Computed values

crystal & theory & remark & Allen-Feldman thermal conductivity at 300 K [W/(m K)] & thermal diffusivity at 300 K [mm²/s] \\
\hline
a-SiN (atomic ratio Si:N = 77:23, ρ = 2.402 g/cm³) & r2SCAN+rVV10 & a learned potential made the glass; this method failed its lab check; its conductivities tend to be low & 0.776 & 0.446 \\
a-Ge–As–S (28 at.% Ge, 36 at.% As and 36 at.% S) & r2SCAN+rVV10 & a learned potential made the glass; this method failed its lab check; its conductivities tend to be low & 0.202 & 0.134 \\
amorphous C59H41 at 1.643 g/cm³ & r2SCAN+rVV10 & a learned potential made the glass; this method failed its lab check; its conductivities tend to be low & 0.861 & 0.508 \\
a-Sn-In-Zn-O (cation ratio Sn:In:Zn = 70:20:10) & r2SCAN+rVV10 & a learned potential made the glass; this method failed its lab check; its conductivities tend to be low & 0.783 & 0.317 \\
a-AlHfOx (Al:Hf = 71:29) & r2SCAN+rVV10 & a learned potential made the glass; this method failed its lab check; its conductivities tend to be low & 1.03 & 0.411 \\
a-Hf-Al-O-N (cation ratio Hf:Al = 74:26, N/(N+O) = 0.34) & r2SCAN+rVV10 & a learned potential made the glass; this method failed its lab check; its conductivities tend to be low & 0.790 & 0.318 \\
a-Ge–Se (16 at.% Ge and 84 at.% Se) & r2SCAN+rVV10 & a learned potential made the glass; this method failed its lab check; its conductivities tend to be low & 0.130 & 0.102 \\
a-AlZrTaNbOx (Al:Zr:Ta:Nb = 38:24:21:17) & r2SCAN+rVV10 & a learned potential made the glass; this method failed its lab check; its conductivities tend to be low & 0.907 & 0.374 \\
a-Ge–Sb–Te (7 at.% Ge, 35 at.% Sb and 58 at.% Te) & r2SCAN+rVV10 & a learned potential made the glass; this method failed its lab check; its conductivities tend to be low & 0.159 & 0.137 \\
a-AlTaZrSiOx (Al:Ta:Zr:Si = 40:37:18:5) & r2SCAN+rVV10 & a learned potential made the glass; this method failed its lab check; its conductivities tend to be low & 0.816 & 0.352 \\
a-Sb–P–Te (34 at.% Sb, 14 at.% P and 52 at.% Te) & r2SCAN+rVV10 & a learned potential made the glass; this method failed its lab check; its conductivities tend to be low & 0.165 & 0.139 \\
a-Ge–Te–S (50 at.% Ge, 15 at.% Te and 35 at.% S) & r2SCAN+rVV10 & a learned potential made the glass; this method failed its lab check; its conductivities tend to be low & 0.209 & 0.138 \\
amorphous Nb37La36Hf27 oxide & r2SCAN+rVV10 & a learned potential made the glass; this method failed its lab check; its conductivities tend to be low & 0.746 & 0.327 \\
a-Ge–As–Se (6 at.% Ge, 19 at.% As and 75 at.% Se) & r2SCAN+rVV10 & a learned potential made the glass; this method failed its lab check; its conductivities tend to be low & 0.143 & 0.109 \\
a-TiNbPbOx (Ti:Nb:Pb = 74:20:6) & r2SCAN+rVV10 & a learned potential made the glass; this method failed its lab check; its conductivities tend to be low & 1.03 & 0.408 \\
a-Sb–Se (59 at.% Sb and 41 at.% Se) & r2SCAN+rVV10 & a learned potential made the glass; this method failed its lab check; its conductivities tend to be low & 0.160 & 0.124 \\